[DD-r²SCANH with spin-orbit coupling] LiMoS2 in P-1: offset of the lowest direct gap above the band gap computed with DD-r²SCANH = 0.01 eV
[DD-r²SCANH with spin-orbit coupling] defect chalcopyrite zinc indium selenide: offset of the lowest direct gap above the band gap computed with DD-r²SCANH = 0.00 eV
[DD-r²SCANH with spin-orbit coupling] As₂BaP in No. 12: offset of the lowest direct gap above the band gap computed with DD-r²SCANH = 0.45 eV
[DD-r²SCANH with spin-orbit coupling] Li₂PRbSe₄ in No. 121: offset of the lowest direct gap above the band gap computed with DD-r²SCANH = 0.00 eV